Calculated properties

crystal	symmetry	case	functional	remark	result
titanium monosilicide	Pnma, no. 62	one H atom captured by the Si monovacancy, hydrogen absorbed from gaseous H2 at a site bordered by 3 Ti, counting the cost of creating the vacancy by moving one Si to its elemental phase	PBEsol on rescaled r2SCAN geometries	not checked against measurements	dissolution energy neglecting zero-point vibrations 1.95 eV; solution energy with zero-point vibrational energy (ZPVE) evaluated at the r2SCAN level 2.00 eV
diamond cubic elemental silicon	-	substitutional Te impurity, ground-state structure at each charge state q	HSE06	-	Fermi level above EV at which the stable charge state changes between +2 and +1, for a hydrostatic volume change of -1.5% 0.711 eV; Fermi level above EV at which the stable charge state changes between +2 and +1, for a hydrostatic volume change of +1.5% 0.732 eV; ε(+2/+1) − E_VBM at -2% biaxial (001) strain 0.582 eV; ε(+2/+1) − E_VBM at +2% biaxial (001) strain 0.541 eV; defect level E(+2/+1) − Ev, uniaxially stressed along [110] to -1% strain 0.637 eV; defect level E(+2/+1) − Ev, uniaxially stressed along [110] to +1% strain 0.676 eV
amorphous SiO2 with 4.1 OH per nm²	-	reaction O-H* + HfCl4 → O-HfCl3* + HCl at a full inhibitor layer of butyltrihydroxysilane (bound by Si(nBu)(OH)3 + H* → SiC4H11O2* + H2O; 2.8 per nm²), 1.45 nm² cell, gas at 10 Pa	transition-state theory on r2SCAN+rVV10	not checked against measurements; one patch of a glass that a learned potential made; the slab has a lower form; with estimated vibrations	log10 of the prefactor of the reaction from the adsorbed state in s⁻¹ at 250 °C 12.6; lg(k/s⁻¹) for the reaction starting from the adsorbed state, 250 °C 0.3
a-InGaZnO4 (cooling rate 270 K/ps)	-	Zn atom (bonded to 4 O at 1.93 to 2.12 Å), sample 1, generated by quenching, no defect introduced	r2SCAN	such values missed their lab check; a learned potential made the glass	⁶⁷Zn quadrupole coupling C_Q (eQV_zz/h) 21.2 MHz; EFG tensor asymmetry 0.50
molybdenum(IV) telluride	P21/m, no. 11	geometry optimized at the r²SCAN level, axis convention b < a < c	LAK	without dispersion, so weakly bound layers or chains may lie too far apart; its Fermi surface is small, so slight doping could change this greatly	⟨vF⟩ 2.77 ×10⁵ m/s
isolated system of one neutral rubidium atom and one neutral xenon atom	-	lowest-energy state found, with respect to the isolated atoms	scalar-relativistic r2SCAN	not checked against measurements	energy relative to the separated atoms at R = 3.5 Å 0.128 eV; energy relative to the separated atoms at R = 3.75 Å 0.064 eV; energy relative to the separated atoms at R = 4 Å 0.033 eV
clean ruthenium (0001) surface	-	reaction SiMe2(tBu)(NMe2) → SiMe2(tBu)* + NMe2* (SiMe2(tBu)(NMe2) = (tert-butyl)(dimethylamino)dimethylsilane), 10 Pa gas pressure, 1.01 nm² cell	transition-state theory on optB88-vdW//r2SCAN+rVV10	r2SCAN+rVV10 missed its lab check on sticking probabilities; a lower path may exist; crowded by its periodic images; with estimated vibrations	lg(k/s⁻¹) for the reaction starting from the adsorbed state, 250 °C 0.2
adsorbate-free Ir(111)	-	surface Ir atom (bonded to 9 Ir, and to Si of the adsorbate; 0.1 Å above the adsorbate-free surface's top heavy atom) beside reacted SiCl4 (split into Cl3Si (on Ir) and Cl (on Ir)), 0.98 nm⁻² coverage	r2SCAN+rVV10	other products may be lower	smallest bonded Ir–Ir distance 2.69 Å; largest bond length d(Ir–Ir) 2.75 Å; d(Ir–Si_ads) 2.27 Å
amorphous In-Ga-Zn oxide (In:Ga:Zn = 2:1:1)	-	O atom (bonded to 1 In, 1 Ga and 1 Zn; 2.07 Å from the defect) at interstitial H (charge +1; as a hydroxyl; nearest metals In at 2.6 Å, In at 2.8 Å, Ga at 2.8 Å, In at 2.9 Å and Ga at 3.1 Å)	r2SCAN	not checked against measurements; a learned potential made the glass; without the cell's charged background, about 0.2 eV higher per unit of positive charge; with the core hole its sign may differ	initial-state chemical shift of the O 1s binding energy from its mean in the defect-free film 0.26 eV; initial-state O 1s core-level shift (CLS) from the same atom's binding energy in the pristine structure 0.33 eV
polar Pca2₁ Hf0.5Zr0.5O2 containing Y on 6.25% of cation sites together with compensating O-site vacancies on 1.56% of O sites	-	lattice-matched to the polar phase's (111) plane under -3% biaxial strain, own minimum-energy orientation, cation disorder from a single Hf15Zr15Y2O63 SQS	r2SCAN+rVV10	not checked against measurements	shortest pseudocubic lattice parameter 5.019 Å; bpc (apc ≤ bpc ≤ cpc) 5.051 Å; longest pseudocubic lattice constant 5.188 Å
amorphous 3:2:1 indium-gallium-zinc oxide	-	Ga atom (bonded to 4 O; 3.80 Å from the defect) at an O vacancy holding two H (charge 0; as two H on metals; the missing O was bonded to 2 In, 1 Ga and 1 Zn; nearest metals Zn at 1.9 Å, Ga at 2.1 Å, In at 2.5 Å, In at 3.1 Å and In at 3.6 Å)	r2SCAN	such values missed their lab check; a learned potential made the glass	C_Q(⁷¹Ga) 28.7 MHz; EFG tensor asymmetry 0.67
4H-carborundum	-	Ge replacing C, lattice site of multiplicity 2 and Wyckoff letter b, bonded to 4 Si, bond lengths averaging 1.88 Å	r2SCAN	-	Bader charge of the Ge atom in charge state +1 -1.85 e; Bader charge of the Ge atom in charge state 0 -2.22 e
O vacancy in the vicinity of the a-InGaZn4O7/a-Al2O3 interface	-	1.4 Å from interface 2 in a-InGaZn4O7, coordinated by 2 In and 2 Zn	HISS	one site in one model; shallow levels aren't counted; a lower structure may be missing	stable charge state at the a-InGaZn4O7 VBM 2 e; defect charge state with the Fermi level at the conduction band edge of amorphous InGaZn4O7 0.00 e
decomposition of surface-bound CH2C(O)O to surface-bound CHC(O)O and hydrogen adatom on Rh(211)	-	-	rev-vdW-DF2	this method missed its lab check	activation energy (Ea) relative to the adsorbed reactant state 0.75 eV
TiO2 in the rutile structure with Zr occupying 1 of the Ti sites in 8 formula units	-	epitaxial (110) film at +2% misfit strain, monoclinic Cm	PBEsol	not checked against measurements; for one orientation of the dopants	elastic strain energy relative to the stress-free state 28.1 meV per formula unit; ⟨σ∥⟩ (tension positive) 6.3 GPa
decomposition of surface-bound CH2CNHCH2 to surface-bound CH2CNHCH and hydrogen adatom on Co(0001)	-	-	RPBE//rev-vdW-DF2	not checked against measurements	ΔE_rxn (species adsorbed separately) -0.06 eV
amorphous In-Ga-Zn oxide (In:Ga:Zn = 2:2:1)	-	In atom (bonded to 6 O; to 5 O without the defect; 2.63 Å from the defect) at interstitial H (charge +1; as a hydroxyl; nearest metals Ga at 2.4 Å, In at 2.6 Å, In at 2.7 Å, In at 3.0 Å and Ga at 3.3 Å)	r2SCAN	such values missed their lab check, which had only other elements; a learned potential made the glass; includes a lasting rearrangement of the glass	indium-115 quadrupolar coupling C_Q 245 MHz; EFG tensor asymmetry 0.87
formation of the Ru(O)H⁺/O⁻ ion pair in electron collisions with free RuO2H molecules	-	-	PBE0-D3(BJ)//ωB97X-D3(BJ)	not checked against measurements; a ground state's spin is unsure	thermochemical threshold at 0 K 12.70 eV
substrate-free HfO2 film 5 cation layers thick, cut parallel to the (111) plane of the monoclinic P21/c crystal	-	O → 2 Cl substitution, 1 per 49 Å² on each side	r2SCAN+rVV10	not checked against measurements; the k-mesh can miss a band edge	ionisation energy (mean of both faces) 7.60 eV; depth of the conduction band minimum below the vacuum level, averaged over both faces 3.63 eV; calculated VBM–CBM gap (counting any surface states) 4.0 eV
CoGa3	P42/mnm, no. 136	r2SCAN-relaxed structure	PBEsol	-	ρ₀λ product along a (constant mean free path approximation) 37.0 ×10⁻¹⁶ Ω m²; resistivity–mean free path product for transport along c, constant-λ approximation 31.0 ×10⁻¹⁶ Ω m²; product of bulk resistivity and electron mean free path ρ0λ (constant λ, conductivity averaged over directions) 34.7 ×10⁻¹⁶ Ω m²
cyclo[C(CHC)CHCHCHCH]* → cyclo[C(CHC)CCHCHCH]* + H* on the Al-terminated (100) surface of RuAl	-	-	RPBE//rev-vdW-DF2	the program warned about an electronic state	activation energy (Ea) relative to the adsorbed reactant state 1.41 eV
reaction Al(N(CH3)2)3* → Al(N(CH3)2)2* + N(CH3)2* on Al-terminated θ-CuAl2(001)	-	-	harmonic transition-state theory on optB88-vdW//rev-vdW-DF2	the same calculation in rev-vdW-DF2 missed its lab check on barriers	log10 of the rate constant of the forward reaction in s⁻¹ at 200 °C 4.7; log10 of the rate constant of the forward reaction in s⁻¹ at 300 °C 6.2; log10 of the rate constant of the forward reaction in s⁻¹ at 400 °C 7.3; base-10 logarithm of the per-site reverse rate constant in s⁻¹ at 300 °C and unit coverages 6.6; log10 of the probability of reaction per surface impingement from the gas at 300 °C 0.0
PH3 on fluorinated β-Ga2O3(010) (2.9 terminal F and 8.7 bridging F per nm²)	-	not dissociated, surface concentration 0.73E14 cm-2	r2SCAN+rVV10	not checked against measurements; the surface is metastable, as it has a lower form; a bond of the surface opens	Ead (negative values indicate attraction to the surface) -1.47 eV
gaseous Ir(dmae)3	-	dmae: 2-dimethylaminoethoxo	PBE0-D3(BJ)	-	central-atom-to-ligand Ir-O distance 1.996 Å; central-atom-to-ligand Ir-N distance 2.218 Å; IAO net atomic charge on the central iridium atom 1.02 e; q(Ir) of the central atom from Bader analysis 1.30 e
gaseous CoCp(CO)(NMe3)	-	-	ωB97M-V//PBE0-D3(BJ)	a ground state's spin is unsure	singlet energy relative to the triplet 12.6 kJ/mol
clean monoclinic WO3(001)	-	ordered monolayer of the phosphonic acid C11H25O3P (R-PO(OH)2 → RPO3H* + H*, R = undecyl, H* on a surface anion), areal density 3.69 nm⁻², 2-molecule supercell	BEEF-vdW on rev-vdW-DF2 geometries	this kind of calculation missed its lab check; such changes were mostly too negative; protons moved, so the layer isn't quite the equation's product	work function shift relative to the uncoated surface, from the vacuum potential step in the absence of band bending -1.76 eV
interstitial C at the Σ3 (111)[1-10] symmetric tilt grain boundary in bcc W	-	one C atom per 0.17 nm² of boundary, pulled along its normal at 0 K with the lateral lattice held, 30-site bicrystal 4.5 Å across at its narrowest with boundaries 14 Å apart	PBEsol	not checked against measurements; the boundary with C gave way in part first, so it may depend much on the loading steps; too small to tell from the scatter between runs	relative difference in ideal tensile strength (segregated minus clean boundary) 4.3 %
Cr(CO)6 adsorbed on a β-Si3N4(0001) surface terminated with 6.0 NH2 nm⁻² and 6.0 NH nm⁻²	-	not dissociated, surface concentration 0.67E14 cm-2	r2SCAN+rVV10	not checked against measurements	Ead (negative values indicate attraction to the surface) -0.43 eV
wurtzite-structure AlN with 16.7% of its cation sites occupied by Gd	-	(0001) layer biaxially strained by -1%, one Al40Gd8N48 quasirandom cell, no configurational averaging	r2SCAN+rVV10	this method missed its lab check	ion-clamped dielectric constant perpendicular to c 4.84; out-of-plane optical dielectric constant (parallel to c) 4.98
self-trapped holes (a peroxide at charge +2) in amorphous In-Zn oxide (In:Zn = 1:1)	-	charge +2, as a peroxide ion, with O bonded to Zn at 1.94 Å, In at 2.15 Å, and O bonded to Zn at 2.07 Å, Zn at 2.10 Å, In at 2.22 Å	r2SCAN	a learned potential made the glass; the holes would rather be in the valence band	bond distance R_O–O 1.482 Å; highest harmonic vibrational frequency of the defect atoms (host fixed) 855 1/cm; ⟨q_Bader⟩ of those O atoms -0.70 e
sixth transition state in the aqueous cleavage of the Si-N bond of Si(NH2)3-NHSiH3 (a cluster model of silicon nitride) by HF with HCl	-	3 further explicit waters, etchant at 1 mol/L, its parts already together, associative path; at this point: Si-N breaks	B3LYP-D4/C-PCM	-	length of the Si–N bond to the leaving group 2.689 Å; absolute value of the imaginary frequency 98 1/cm
the reaction CH3C(CH3)NCHCH* → CH3CCH3* + CHCHN* on Si-terminated NiSi2(111)	-	-	r2SCAN+rVV10//rev-vdW-DF2	the same calculation in rev-vdW-DF2 missed its lab check	activation energy (Ea) relative to the adsorbed reactant state 0.68 eV